Calculated properties

Calculations on the point defect P_Al in α-alumina (charge +1, spin 1/2, about C3 symmetry, nucleus: O with 4 Al at 1.85 to 1.97 Å, 4.88 Å from the atom with the most spin, mean of 3 alike) with HSE (remark: this charge is never the stable one) yield a ¹⁷O principal hyperfine coupling constant (smallest in magnitude) of -3.06 MHz, a ¹⁷O principal hyperfine coupling constant (middle by magnitude) of -3.07 MHz, a ¹⁷O A-tensor eigenvalue of largest magnitude of -5.78 MHz and an A_iso^core(¹⁷O) of 0.60 MHz.

Calculations on the reaction [C4H10O3P]H* + MoO2Cl2 → [C4H10O3P]MoO2Cl* + HCl at a full inhibitor layer of butylphosphonic acid (bound by BuPO3H2 + OH* → PC4H10O3* + H2O; 4.5 per nm²) on hydroxylated monoclinic ZrO2(-111), with 4.5 bridging OH per nm² (1.33 nm² cell) with HSE06-D3(BJ)//r2SCAN+rVV10 (remark: not checked against measurements; a chelated product may be lower; the reference layer relaxed to a lower form; the separated products may be too high) yield an E(separated products) − E(separated reactants) of 0.13 eV.

Calculations on SiH3(NiPr2) adsorbed on a free monolayer of MoS2, with one top S in 16 missing (coverage 0.72 per nm², intact) with r2SCAN+rVV10 yield a Bader net charge on the adsorbed molecule or its fragments of 0.01 e and a vacuum level shift upon adsorption of -0.28 eV.

With r²SCAN, we obtain for interstitial O at the 30° Shockley partial in germanium (Fd-3m) (Burgers vector 1/6⟨112⟩, line along ⟨110⟩, glide plane (111), core structure: glide set, with its core atoms paired along the line, one defect per 16.1 Å of line) (remark: this method missed its lab check in Si) a segregation energy to the dislocation with E_F at VBM + 0.09 eV, sign chosen so that positive means attraction of 0.81 eV and a segregation energy to the dislocation with E_F at VBM + 0.23 eV, sign chosen so that positive means attraction of 0.81 eV.

Calculations on single K atom on freestanding 1T-PtSe2 monolayer with two Se vacancies at nearest sites on opposite faces with HSE06+rVV10 on r2SCAN+rVV10 geometries (remark: not checked against measurements) yield a through-sheet diffusion barrier from where the atom lands of 2.41 eV.

With optB88-vdW//r2SCAN+rVV10, we obtain for 1,2-ethanedithiol adsorbed on clean Ru(0001) (1.01 nm² of surface per supercell) (remark: not checked against measurements) an adsorption energy for molecular (undissociated) adsorption, negative if favourable of -2.36 eV.

Calculations on a parallel bilayer of SnS2 on H-MoTe2 in AbA CaB stacking (sites labeled bottom to top, uppercase for anions and lowercase for cations, strained to the same lattice parameter) with HSE06 on r2SCAN+rVV10 geometries (remark: not checked against measurements) yield a calculated VBM–CBM gap of 0.4 eV.

Calculations on the H_i–C_O complex in α-quartz silica (P3_221) (charge +1, C1 symmetry, local vibrational mode: the only one, mainly a stretch of C-H) with RPBE at r2SCAN's lattice yield a harmonic wavenumber ν̃ of 3098 cm^-1.

With PBEsol (partly with r2SCAN force constants) + T-matrix and Boltzmann transport, we obtain for the point defect Ta_Sn in rutile tin dioxide (P4_2/mnm) (q = +1, w/o free-carrier scattering, directional avg.) (remark: the same calculation in r2SCAN missed its lab check on dopants that give free carriers; the defect's scattering is probably a little low) a concentration of defects at which the phonon thermal conductivity at 300 K falls by 10% of 3.7e+19 cm^-3 and a concentration of defects at which the phonon thermal conductivity at 300 K falls by 50% of 6.3e+20 cm^-3.

With HSE06 + Boltzmann transport with a constant mean free path, we obtain for Li2AgSn2 (I4_1/amd) (after r2SCAN structural relaxation) (remark: not checked against measurements) an orbital magnetoresistance with the field perpendicular to the current (three-axis average, field × mean free path = 100 T nm) of 1.9 %, an orbital magnetoresistance with the field perpendicular to the current (three-axis average, field × mean free path = 1000 T nm) of 46 %, a longitudinal orbital magnetoresistance Δρ/ρ at Bℓ = 100 T nm, averaged over three axes of 0.67 % and a longitudinal orbital magnetoresistance Δρ/ρ at Bℓ = 1000 T nm, averaged over three axes of 10 %.

With ωB97M-V//PBE0-D3(BJ), we obtain for the gas-phase reaction SbH2(NEtMe) → SbH2(NHMe) + C2H4 (remark: not checked against measurements) a single-step enthalpy barrier at 298 K of 265.9 kJ mol⁻¹, a one-step free-energy barrier, ΔG‡, at T = 298 K and p = 1 bar of 266 kJ mol⁻¹, a one-step free-energy barrier, ΔG‡, at T = 500 K and p = 1 bar of 266 kJ mol⁻¹ and a one-step free-energy barrier, ΔG‡, at T = 700 K and p = 1 bar of 266 kJ mol⁻¹.

Calculations on WCp2H2 adsorbed on bare Cu(111) (non-dissociative adsorption, θ = 1.14 nm⁻²) with r2SCAN+rVV10 yield a Bader net charge on the adsorbed molecule or its fragments of 0.09 e and a ΔWF on adsorption of -2.20 eV.